Computed values

Q: What does transition-state theory on ωB97M-V//r²SCAN+rVV10 give for the reaction O-Mn(iPr-amd)* + NH3 → O-Mn(NH2)* + HiPr-amd (co-reactant's ligand exchange; following O-H* + Mn(iPr-amd)2 → O-Mn(iPr-amd)* + HiPr-amd; the grafted Mn is bonded to one O and one OH of the surface; iPr-amd = N,N'-diisopropylacetamidinato) on α-cristobalite SiO2(101) with 4.9 single silanols per nm² (1.63 nm² cell) (remark: r2SCAN+rVV10 missed its lab check on barriers; a barrierless path may exist)?
A: The log10 of the rate constant of crossing the barrier in s⁻¹ (from the adsorbed state, 400 °C) is 5.6.